DFT (PBEsol) predicts that PtPd5ScLaSi (Cm) has an average DOS within approximately ±0.4 eV of the Fermi level of 0.371 states/eV per atom. DFT (PBEsol) predicts that the (101) surface of Nb2Cu (I4/mcm) (5.7 Å film) has a calculated band gap of 0.0 eV. HISS+SOC predicts that Hg5S3Se2(100) surface (C2) (4.7 Å slab) has an electron affinity (EA) of 3.4 eV. BEEF-vdW gives S substituting for Se (S_Se) (next to 2 Ir and 1 Ni) in NiIrSe4 (C2/m) (1 of 24 replaced) a ΔE_sub of -0.1 eV. DFT (PBEsol) predicts that a neutral vacancy on the Pt sublattice (V_Pt) in CmPt2 (Fd-3m) (supercell of 24 atoms) has an average outward displacement of the defect's nearest neighbors of -0.070 Å and a max. displacement of host atoms of 0.074 Å. PET-OMat-S (machine-learned potential) predicts that NiMnSe2(10-10) surface (P-3m1) (12.6 Å slab) has a surface formation energy of 0.4 J/m². optB88-vdW predicts that Ti4N5(100) surface (I4/m) (9.9 Å slab) (remark: doubtful: it includes the strain energy of another functional's geometry) has a surface formation energy of 1.7 J/m². optB88-vdW gives ε-InAu3(001) surface (10.3 Å slab) (remark: doubtful: it includes the strain energy of another functional's geometry) a surface formation energy of 0.7 J/m².